Mg₄RuBr₄Cl₆ [C2/m, No. 12] | HSE06 | calculated VBM–CBM gap: 3.15 eV
Zn4(O2)(SeO4)3 [I-4] | HSE06 | volume per atom: 16.8 Å³ per atom
SnIr₂Te₂S(010) surface [Pc, No. 7] | r²SCAN (remark: on (010), next to Ir) | dissociation barrier of adsorbed CH₄ (r2SCAN): 0.37 eV | dissociative adsorption barrier of gas-phase CH₄ (r2SCAN): 0.27 eV | r2SCAN transition-state energy for CH₄ dissociation: 0.27 eV
stannite-type Cu₂MgSnS₄ | r²SCAN+rVV10 | volume per atom: 20.3 Å³ per atom